First-principles data

With SevenNet-l3i5 (machine-learned potential), we obtain for the (110) surface of elpasolite Rb2NaNiF6 (5.9 Å film) a surface energy of 0.41 J/m^2.

With r2SCAN+SOC, we obtain for a neutral Rb vacancy in cubic rubidium hexachlorotechnetate(IV) (space group Fm-3m) (36-atom cell, from the pure elements) an energy of formation of 4.41 eV.

With RS-DDH, we obtain for Rb2AgBr3 (space group Pnma) a computed max. energy gap near EF of 5.486 eV and a computed energy of the lowest unoccupied state relative to the highest occupied state of 5.486 eV.

With r2SCAN, we obtain for H substituting for O (site 2 of 2) in YBiV2O8 (space group I-4m2) (4.17% H) (remark: doubtful: differences from other cells or methods may come from unequal k-meshes, smearings or other settings) a maximum local spin moment of 0.697 Bohr magnetons.

With HSE06, we obtain for the (100) surface of tetragonal BaMg2Si2 (space group I4/mmm) (9.2 Å film) (remark: doubtful: it includes the strain energy of another functional's geometry) a surface energy of 0.92 J/m^2.

Calculations on a neutral Zn-on-Ta antisite in TaCu2Zn3 (space group P4/mmm) (24-atom cell, from the pure elements) with r2SCAN yield an energy of formation of 0.64 eV.

Calculations on a neutral Cu vacancy (site 5 of 6) in Mg3Cu8Zn (space group Cm) (36-atom cell, from the pure elements) with rMS-RPBEl (remark: doubtful: it includes the strain energy of another functional's geometry) yield an energy of formation of 1.04 eV.

With rVV10, we obtain for a substitutional P impurity at the Te site (site 3 of 3) in triclinic ordered PtSe1.4Te0.6 (space group P1) (1 in 6) an electronic DOS in a window of about ±0.4 eV centered on the Fermi energy of 0.306 states/eV per atom.

Calculations on a neutral Se vacancy (site 6 of 8) in triclinic ordered Hf0.5Zr0.25Ti0.25Se2 (space group P1) (24-atom cell) with r2SCAN+D3(BJ) yield an average outward breathing displacement of the defect's nearest neighbours of 0.291 Å and a maximum host-atom displacement of 0.351 Å.

Calculations on a neutral Mg vacancy in tetragonal MgGa3 (space group I4/mmm) (36-atom cell, Mg-rich) with MACE-MPA-0 (machine-learned potential) yield an energy of formation of 0.56 eV.

Calculations on V4InC2As (space group P-6m2) with PBEsol+DMFT yield a computed band gap of 0.00 eV.

Calculations on a neutral H interstitial defect in rhombohedral Hf4NbCN4 (space group R3m) (30-atom cell) with r2SCAN yield a maximum host-atom displacement of 0.181 Å.

With PET-MAD-S 1.6 (machine-learned potential), we obtain for trigonal ordered TaW4.5Mo0.5 (space group P-3m1) (remark: without LO-TO splitting) an ω_max(Γ) of 211 1/cm.

Calculations on a substitutional Li impurity at the Pt site (next to 11 Pt and 1 Ti) in tetragonal TiPt8 (space group I4/mmm) (12.5% Li) with optB88-vdW yield an electronic DOS in a window of about ±0.4 eV centered on the Fermi energy of 0.703 states/eV per atom.

Calculations on the (010) surface of monoclinic V2Ti2O7 (space group C2/m) (8.6 Å film) with r2SCAN+D3(BJ)-ATM yield a work function Φ of 4.75 eV.

Calculations on Cr substituting for W in HfWSi (space group Pnma) (1 in 8) with r2SCAN yield an energy of substitution of 0.43 eV.